1. monolayer MoS2 with O_S substitutions at a density of 8.6 nm⁻², removal of one surface atom as SO2(g), cell area 1.40 nm²: HSE06//r2SCAN+rVV10 (remark: not checked against measurements; an upper bound) energy cost of removal at the easiest site found, with any ligands abstracted from the surface 8.17 eV
2. clean Cu(111) surface after uptake of 13.7 F atoms/nm², removal of one surface atom as CuF2(g), cell area 0.66 nm²: r2SCAN+rVV10 (remark: not checked against measurements; a rebuilt layer, which a real surface needn't reach; an upper bound) energy cost of removal at the easiest site found, with any ligands abstracted from the surface 3.66 eV
3. initially bare Si0.5Ge0.5(100), with buckled dimers (p(2×2)), after adsorbing 8.2 Br per nm², removal of one surface atom as GeBr(g), 1.23 nm² cell: RPBE//r2SCAN+rVV10 (remark: not checked against measurements; a rebuilt layer, which a real surface needn't reach; an upper bound; one random arrangement of the alloy) energy cost of removal at the easiest site found, with any ligands abstracted from the surface 2.21 eV
4. TiN(100), bare before modification, with each of 1.4 N per nm² replaced by 2 O, removal of one surface atom as TiO2(g), cell area 0.71 nm²: r2SCAN+rVV10 (remark: not checked against measurements; a rebuilt layer, which a real surface needn't reach; an upper bound) energy cost of removal at the easiest site found, with any ligands abstracted from the surface 8.87 eV
5. hydroxylated α-Al2O3(0001), with 15.3 bridging OH per nm², after adsorbing 0.7 HF per nm², removal of one surface atom as H2O(g), 1.37 nm² cell: rev-vdW-DF2//r2SCAN+rVV10 (remark: not checked against measurements; a rebuilt layer, which a real surface needn't reach; an upper bound) energy cost of removal at the easiest site found, with any ligands abstracted from the surface 0.59 eV
6. α-cristobalite SiO2(101) with 4.9 F per nm², after replacing 1.8 O per nm² by 2 F each, removal of one surface atom as SiF4(g), 1.63 nm² cell: RPBE//r2SCAN+rVV10 (remark: not checked against measurements; an upper bound) energy cost of removal at the easiest site found, with any ligands abstracted from the surface 1.64 eV
7. F-covered Si(100) at 8.5 F atoms/nm², starting from the clean p(2×2) buckled-dimer surface, removal of one surface atom as SiF4(g), cell area 1.18 nm²: HSE06//r2SCAN+rVV10 (remark: not checked against measurements; a rebuilt layer, which a real surface needn't reach; an upper bound) energy cost of removal at the easiest site found, with any ligands abstracted from the surface 3.14 eV
8. HCl-treated bixbyite In2O3(111) (bare before treatment, 5.1 HCl/nm² adsorbed), removal of one surface atom as H2O(g), cell area 1.78 nm²: RPBE//r2SCAN+rVV10 (remark: not checked against measurements; a rebuilt layer, which a real surface needn't reach; an upper bound) energy cost of removal at the easiest site found, with any ligands abstracted from the surface 0.47 eV
9. HCl-covered Ge(100), 1.6 molecules/nm² adsorbed on the clean p(2×2) buckled-dimer reconstruction, removal of one surface atom as GeCl(g), cell area 1.28 nm²: rev-vdW-DF2//r2SCAN+rVV10 (remark: not checked against measurements; an upper bound) energy cost of removal at the easiest site found, with any ligands abstracted from the surface 4.21 eV
10. initially bare Ni(111), after adsorbing 1.6 Cl per nm², removal of one surface atom as Ni(g), 0.62 nm² cell: rev-vdW-DF2//r2SCAN+rVV10 (remark: not checked against measurements; an upper bound; its electronic state is in doubt) energy cost of removal at the easiest site found, with any ligands abstracted from the surface 5.80 eV
11. H-adsorbed wurtzite ZnO(10-10) (4.5 atoms/nm², initially bare), removal of one surface atom as H2O(g), cell area 1.34 nm²: RPBE//r2SCAN+rVV10 (remark: not checked against measurements; an upper bound) energy cost of removal at the easiest site found, with any ligands abstracted from the surface 0.71 eV
12. restructured clean m-HfO2(001) after adsorption of 5.7 HF molecules per nm², removal of one surface atom as H2O(g), cell area 1.05 nm²: rev-vdW-DF2//r2SCAN+rVV10 (remark: not checked against measurements; a rebuilt layer, which a real surface needn't reach; an upper bound) energy cost of removal at the easiest site found, with any ligands abstracted from the surface 1.48 eV
13. initially bare Ir(111), after adsorbing 1.3 F per nm², removal of one surface atom as IrF(g), 0.76 nm² cell: RPBE//r2SCAN+rVV10 (remark: not checked against measurements; an upper bound) energy cost of removal at the easiest site found, with any ligands abstracted from the surface 7.21 eV
14. surface formed by adsorbing HF on bare AlN(10-10) at an areal density of 4.3 nm⁻², removal of one surface atom as AlF3(g), cell area 0.93 nm²: HSE06//r2SCAN+rVV10 (remark: not checked against measurements; an upper bound) energy cost of removal at the easiest site found, with any ligands abstracted from the surface 6.98 eV
15. H-covered RuAl(110) at a coverage of 4.0 H atoms/nm², starting from the clean surface, removal of one surface atom as Ru(g), cell area 1.00 nm²: r2SCAN+rVV10 (remark: not checked against measurements; an upper bound; r2SCAN+rVV10's magnetism here may be an artefact) energy cost of removal at the easiest site found, with any ligands abstracted from the surface 7.42 eV
16. clean Al(111) surface after uptake of 10.9 O atoms/nm², removal of one surface atom as Al(g), cell area 0.83 nm²: RPBE//r2SCAN+rVV10 (remark: not checked against measurements; an upper bound) energy cost of removal at the easiest site found, with any ligands abstracted from the surface 4.66 eV
17. GaN(0001) with 75% of the surface Ga atoms terminated by OH and 25% by H2O, after replacement of 2.9 OH/nm² with F, removal of one surface atom as GaF3(g), cell area 1.05 nm²: rev-vdW-DF2//r2SCAN+rVV10 (remark: not checked against measurements; an upper bound; the polar slab has an unscreened field; the starting surface has a lower form) energy cost of removal at the easiest site found, with any ligands abstracted from the surface 6.92 eV
18. initially bare InP(110), after adsorbing 2.0 HBr per nm², removal of one surface atom as InBr(g), 1.47 nm² cell: RPBE//r2SCAN+rVV10 (remark: not checked against measurements; an upper bound) energy cost of removal at the easiest site found, with any ligands abstracted from the surface 1.59 eV
19. rearranged, fluorinated (-111) surface of monoclinic ZrO2 with fluorine on it, after exchange of 1.5 oxygen atoms per square nanometer for 2 F each, removal of one surface atom as ZrF4(g), cell area 1.33 nm²: rev-vdW-DF2//r2SCAN+rVV10 (remark: not checked against measurements; a rebuilt layer, which a real surface needn't reach; an upper bound) energy cost of removal at the easiest site found, with any ligands abstracted from the surface 2.04 eV
20. rearranged form of amorphous InGaZnO4 with OH, after replacing 3.4 OH per nm² by Br, removal of one surface atom as GaBr3(g), 1.16 nm² cell: RPBE//r2SCAN+rVV10 (remark: not checked against measurements; a rebuilt layer, which a real surface needn't reach; an upper bound; one patch of a glass that a learned potential made) energy cost of removal at the easiest site found, with any ligands abstracted from the surface 3.64 eV
21. initially bare CoSi2(111), ending in a Si-Co-Si trilayer, after adsorbing 3.6 F per nm², removal of one surface atom as SiF4(g), cell area 1.10 nm²: rev-vdW-DF2//r2SCAN+rVV10 (remark: not checked against measurements; an upper bound) energy cost of removal at the easiest site found, with any ligands abstracted from the surface 0.87 eV
22. initially bare NiAl(110), after adsorbing 26.0 O per nm², removal of one surface atom as Ni(g), 0.92 nm² cell: rev-vdW-DF2//r2SCAN+rVV10 (remark: not checked against measurements; a rebuilt layer, which a real surface needn't reach; an upper bound) energy cost of removal at the easiest site found, with any ligands abstracted from the surface 5.98 eV
23. clean rutile TiO2(110) surface after O → 2 Cl exchange at 2.6 O sites per nm², removal of one surface atom as TiCl4(g), cell area 1.15 nm²: r2SCAN+rVV10 (remark: not checked against measurements; a rebuilt layer, which a real surface needn't reach; an upper bound; sensitive to the slab's thickness) energy cost of removal at the easiest site found, with any ligands abstracted from the surface 4.51 eV
24. initially bare Mo(100), after adsorbing 30.3 F per nm², removal of one surface atom as MoF4(g), 0.79 nm² cell: rev-vdW-DF2//r2SCAN+rVV10 (remark: not checked against measurements; a rebuilt layer, which a real surface needn't reach; an upper bound; its electronic state is in doubt; r2SCAN+rVV10's magnetism here may be an artefact) energy cost of removal at the easiest site found, with any ligands abstracted from the surface 2.06 eV